Calculated properties

the gas-phase reaction Pb(NEtMe)4 → Pb(NHMe)(NEtMe)3 + C2H4 by ωB97M-V//PBE0-D3(BJ) (remark: not checked against measurements) => ΔH(298 K) of reaction 74.9 kJ/mol, reaction Gibbs energy, ΔrG, at T = 298 K and p = 1 bar 25 kJ/mol, reaction Gibbs energy, ΔrG, at T = 500 K and p = 1 bar -10 kJ/mol, reaction Gibbs energy, ΔrG, at T = 700 K and p = 1 bar -45 kJ/mol
the gas-phase reaction LaF3 + H2O → LaF2(OH) + HF by ωB97M-V//PBE0-D3(BJ) (remark: not checked against measurements) => ΔH(298 K) of reaction 61.2 kJ/mol, reaction Gibbs energy, ΔrG, at T = 298 K and p = 1 bar 59 kJ/mol, reaction Gibbs energy, ΔrG, at T = 500 K and p = 1 bar 58 kJ/mol, reaction Gibbs energy, ΔrG, at T = 700 K and p = 1 bar 55 kJ/mol
gas-phase reaction TaCp(CO)4 → TaCp(CO)3 + CO by PBE0-D3(BJ) (remark: not checked against measurements; a ground state's spin is unsure) => enthalpy change for the reaction at 298 K 219.1 kJ/mol, ΔS at 298 K and 1 bar 172 J/(mol K)
gas-phase reaction CH3N(CH3)CHCH2 → CH3N(CH2)CHCH2 + H by optB88-vdW//PBE0-D3(BJ) (remark: not checked against measurements) => enthalpy change for the reaction at 298 K 363.6 kJ/mol
gas-phase reaction WCl5 + B(OH)(OSiH3)2 → W(OB(OSiH3)2)Cl4 + HCl, second reactant: a molecular model of boron's hydroxyl; surface modeled: silica by PW6B95-D3(BJ)//ωB97X-D3(BJ) (remark: not checked against measurements; strong spin-orbit coupling is left out) => molar reaction enthalpy ΔrH at T = 298 K -18.5 kJ/mol
gas-phase reaction MoOF → MoF + O by r²SCAN+rVV10//PBE0-D3(BJ) (remark: not checked against measurements) => enthalpy change for the reaction at 298 K 637.3 kJ/mol
the gas-phase silylation SiH3N(CH3)2 + SiHCl3 → CH3N(CH3)SiH2SiCl3 + H2 by CCSD(T)//ωB97X-D3(BJ) (remark: not checked against measurements) => molar reaction enthalpy ΔrH at T = 298 K 5.8 kJ/mol
gas-phase reaction AlH2I → AlHI + H by rev-vdW-DF2//PBE0-D3(BJ) (remark: not checked against measurements) => enthalpy change for the reaction at 298 K 332.5 kJ/mol